- BaMn₂O(PO₄)₂ (C2, no. 5): HSE06 theoretical band gap 3.3 eV
- BaCuScSeS₂ (Cmcm, no. 63): HSE06 theoretical band gap 1.6 eV
- BaAu₆Sn₂ (P4/mmm, no. 123): HSE06 theoretical band gap 0.0 eV
- C₁₉H₁₃ClO₂ (P2₁, no. 4): HSE06 theoretical band gap 3.4 eV
- Zn₂In₃ (P6₃/mmc, no. 194): r²SCAN theoretical band gap 0.0 eV
- La₃AuN (Cmcm, no. 63): r²SCAN+rVV10 theoretical band gap 0.0 eV
- CrMnFe₂ (P4mm, no. 99): r²SCAN theoretical band gap 0.0 eV
- KSb₃O₄Cl₂ (Amm2, no. 38): HSE06 theoretical band gap 3.0 eV
- Sc4C2SeS (P-6m2): HSE06 theoretical band gap 0.1 eV
- Co5Cr3O16 (Cm): HSE06 theoretical band gap 0.5 eV
- Tb6TcO12 (R-3): HSE06 (remark: 4f levels left out) theoretical band gap 1.6 eV
- CsLi₂TaSe₄ (Ama2, no. 40): r²SCAN+rVV10 theoretical band gap 2.5 eV